Computed values

MgHfF6 (space group Fm-3m, cubic) / SevenNet-l3i5 (machine-learned potential) / polycrystalline longitudinal elastic wave velocity v_l: 5.648 km/s / polycrystalline shear wave velocity: 3.051 km/s / elastic-constant Debye temperature T_D: 401.9 K
HfTaW4C4 (space group P2/m, monoclinic) / DFT-r2SCAN / polycrystalline longitudinal elastic wave velocity v_l: 5.785 km/s / polycrystalline shear wave velocity: 3.108 km/s / elastic-constant Debye temperature T_D: 449.9 K
Mo2RuNi (space group I4/mmm, tetragonal) / DFT-PBEsol / polycrystalline longitudinal elastic wave velocity v_l: 6.541 km/s / polycrystalline shear wave velocity: 3.497 km/s / elastic-constant Debye temperature T_D: 488.0 K
Li12Sb3As (space group Pm-3m) / DFT-PBEsol / polycrystalline longitudinal elastic wave velocity v_l: 4.746 km/s / polycrystalline shear wave velocity: 2.981 km/s / elastic-constant Debye temperature T_D: 385.1 K
NbCoCu4 (space group F-43m, cubic) / SevenNet-0 (machine-learned potential) / polycrystalline longitudinal elastic wave velocity v_l: 4.647 km/s / polycrystalline shear wave velocity: 2.018 km/s / elastic-constant Debye temperature T_D: 291.7 K
In2Ga2AlP5 (space group Imm2, orthorhombic) / DFT-PBEsol / polycrystalline longitudinal elastic wave velocity v_l: 5.670 km/s / polycrystalline shear wave velocity: 3.179 km/s / elastic-constant Debye temperature T_D: 375.1 K
HfRuCoGa (space group F-43m, cubic) / HSEsol / polycrystalline longitudinal elastic wave velocity v_l: 5.660 km/s / polycrystalline shear wave velocity: 3.216 km/s / elastic-constant Debye temperature T_D: 442.9 K
Zr6PtCu (space group Pm-3) / MACE-MPA-0 (machine-learned potential) / polycrystalline longitudinal elastic wave velocity v_l: 4.517 km/s / polycrystalline shear wave velocity: 2.008 km/s / elastic-constant Debye temperature T_D: 247.8 K
MgZn5Se6 (space group Cm, monoclinic) / DFT-PBEsol / polycrystalline longitudinal elastic wave velocity v_l: 4.357 km/s / polycrystalline shear wave velocity: 2.235 km/s / elastic-constant Debye temperature T_D: 262.2 K
Pt7Zn (space group Fm-3m, cubic) / GFN1-xTB (tight binding) / polycrystalline longitudinal elastic wave velocity v_l: 3.318 km/s / polycrystalline shear wave velocity: 0.946 km/s / elastic-constant Debye temperature T_D: 126.0 K
MgZnCd2TeSe3 (space group Cm, monoclinic) / DFT-PBEsol / polycrystalline longitudinal elastic wave velocity v_l: 3.745 km/s / polycrystalline shear wave velocity: 1.807 km/s / elastic-constant Debye temperature T_D: 200.1 K
Ca2PdPtH8 (space group C2/m, monoclinic) / DFT-PBEsol / polycrystalline longitudinal elastic wave velocity v_l: 3.743 km/s / polycrystalline shear wave velocity: 1.897 km/s / elastic-constant Debye temperature T_D: 290.4 K
Ru4Al3Ge (space group Im-3m, cubic) / DFT-PBEsol / polycrystalline longitudinal elastic wave velocity v_l: 6.640 km/s / polycrystalline shear wave velocity: 3.659 km/s / elastic-constant Debye temperature T_D: 514.2 K
Hf6Nb2CrIn3 (space group Cmmm) / DFT-PBEsol / polycrystalline longitudinal elastic wave velocity v_l: 4.099 km/s / polycrystalline shear wave velocity: 2.175 km/s / elastic-constant Debye temperature T_D: 267.9 K
LiHfRhPb (space group F-43m) / PET-MAD-S 1.6 (machine-learned potential) / polycrystalline longitudinal elastic wave velocity v_l: 3.796 km/s / polycrystalline shear wave velocity: 1.834 km/s / elastic-constant Debye temperature T_D: 237.7 K
BeZnS2 (space group Pmc21) / DFT-PBEsol / polycrystalline longitudinal elastic wave velocity v_l: 6.548 km/s / polycrystalline shear wave velocity: 3.646 km/s / elastic-constant Debye temperature T_D: 474.5 K